Simulation summary

MoAs2 in C2/m, biaxially strained by +1% in the (010) plane | DFT (r2SCAN) | d_max from Mo to its first coordination shell 3.305 Å | (010) out-of-plane strain -0.643 %